When a neutral N interstitial in willemite-II Si3N4 in I-43d (28-atom cell) is calculated with LDA, the net μ_spin per cell is 0.969 μB and the largest atomic spin magnetic moment is 0.410 μB.
When the (010) surface of SnGeO4 in P21/c (7.0 Å film) is calculated with PBE, the γ_surf is 0.9 J m⁻².
When the (10-10) surface of Pd3CuSn4 in P-3m1 (7.1 Å film) is calculated with PBE, the average nearest-neighbor distance ⟨dNN⟩ is 2.656 Å, the film thickness measured between the outermost atomic centers is 5.581 Å and the closest atom–atom distance is 2.586 Å.
When rhombohedral ordered Ga0.2Al0.8As in R3m is calculated with MACE-MPA-0 (machine-learned potential), the formation energy from the elements is -0.5 eV per atom.
When D019 AlZr3 is calculated with PET-OMAD-S (machine-learned potential), the formation energy from the elements is -0.3 eV per atom.
We ran r2SCAN on Sn substituting for Ti in La2TiBiO6 in R3 (1 in 4) (remark: doubtful: it includes the strain energy of another functional's geometry) and found that its substitution energy is 4.8 eV.
When the (10-10) surface of lonsdaleite (C) in P63/mmc (13.1 Å film, hydrogen-capped) is calculated with PBE, the surface energy referenced to the bulk and molecular H2 is -0.734 J m⁻².
When the (100) surface of orthorhombic HfNTi in Pmn2_1 (film thickness 4.7 Å) is calculated with LDA, the near-Fermi-level density of states (DOS, window half-width ≈ 0.2 eV) is 0.999 states/eV per atom.
We ran PBEsol on a sheet of NbSe2 in P63/mmc (3 layers) and found that its near-Fermi-level density of states (DOS, window half-width ≈ 0.2 eV) is 0.853 states/eV per atom.
We ran LDA on neutral v_P in chalcopyrite-type GeP2Zn (32 atoms/cell) (remark: doubtful) and found that its net μ_spin per cell is 0.001 μB and its largest atomic spin magnetic moment is 0.000 μB.
We ran PBEsol on the (110) surface of orthorhombic AgCu2Pt in Pmm2 (film thickness 8.8 Å) and found that its γ_surf is 1.4 J m⁻².
When rhombohedral Ga2LaO6Y in R32 is calculated with PBE, the formation energy from the elements is -2.7 eV per atom.
We ran SevenNet-l3i5 (machine-learned potential) on the (010) surface of orthorhombic B2CoFe in Amm2 (film thickness 8.6 Å) and found that its γ_surf is 2.7 J m⁻².
We ran LDA on orthorhombic Ba2MoO8RuSr2 in Amm2 and found that its mean bond length at the Mo site for 6-fold coordination is 1.947 Å.
When the (010) surface of monoclinic CdMgTe4Zn2 in Cm (film thickness 6.6 Å) is calculated with PBE0@PBE, the computed bandgap is 3.1 eV.
When rhombohedral InO6Ti3 in R3 is calculated with MACE-MPA-0 (machine-learned potential), the Hill-averaged shear modulus GH is 54.55 GPa, the isotropic Young's modulus in the Voigt–Reuss–Hill (VRH) scheme is 147.2 GPa, the highest Γ-point phonon frequency of the simulation cell is 603.0 cm-1 and the energy of mixing ΔE_mix (reference states: In2O3 and Ti2O3, both in space group R-3c) is 21.52 meV per atom.
We ran r2SCAN on the (001) surface of pyrite-type PtSb2 in Pa-3 (film thickness 12.9 Å) (remark: doubtful: it includes the strain energy of another functional's geometry) and found that its γ_surf is 0.9 J m⁻².
We ran HSE06@PBE on tetragonal ordered Si0.75Ge0.25 in P-4m2 and found that its computed bandgap is 0.9 eV.
When the (001) surface of HfTiO4 in P2/c (7.7 Å film) is calculated with PBE, the γ_surf is 1.1 J m⁻².
When monoclinic NbO4Ti in Cm is calculated with r2SCAN, the mean bond length at the Nb site for 6-fold coordination is 2.040 Å.
When neutral v_Be in cubic ordered BeSe0.75S0.25 in P-43m (64-atom supercell, elemental reference states) is calculated with r2SCAN, the ΔEf is 4.1 eV.
We ran rev-vdW-DF2 on neutral Se_W in trigonal MoSSe3W in P3m1 (24 atoms/cell) and found that its average outward displacement of the defect's nearest neighbors is 0.088 Å and its maximum change in position of a host atom is 0.188 Å.
We ran r2SCAN+rVV10 on the (010) surface of Ba2PdO3 in Immm (4.1 Å film) and found that its E_vac − E_VBM is 3.2 eV.
When the (010) surface of orthorhombic LaNaNi2O4 in Amm2 (film thickness 9.1 Å) is calculated with PBE, the near-Fermi-level density of states (DOS, window half-width ≈ 0.2 eV) is 0.355 states/eV per atom, the degree of spin polarisation around EF is -22.84 % and the largest atomic spin magnetic moment is 0.537 μB.
When monoclinic Bi3S2SbTe4 in Cm is calculated with PET-OMat-S (machine-learned potential) (remark: doubtful: it relaxed to a cell whose proportions differ from the given one's by over 8%), the incompressibility is 12 GPa.
When a 2D form of monoclinic S6Sn2Ti in C2/m (1 monolayer) is calculated with LDA, the computed bandgap is 0.4 eV.
We ran rev-vdW-DF2 on neutral v_Nb in hexagonal NbS2Te2W in P-6m2 (24-atom supercell, elemental reference states) and found that its ΔEf is 1.7 eV.
We ran r2SCAN on In3AlGa2N6 in Cm and found that its effective mass of electrons is 0.13 m_0.
When a 2D form of AlGa3Se2Te2 is calculated with r2SCAN, the computed bandgap is 1.9 eV.
We ran PBE+D3(BJ) on a sheet of In2SeS in P63mc (1 layer) (remark: doubtful) and found that its E_vac − E_CBM is 4.4 eV.
We ran PBEsol on orthorhombic Na2O4Se in Fddd and found that its formation energy from the elements is -1.4 eV per atom. Experiment gives it a formation enthalpy of -1.6 eV/atom (298 K).
When HfZrS4 in P2/m is calculated with vdW-DF-cx (remark: doubtful: it includes the strain energy of another functional's geometry), the formation energy from the elements is -1.8 eV per atom.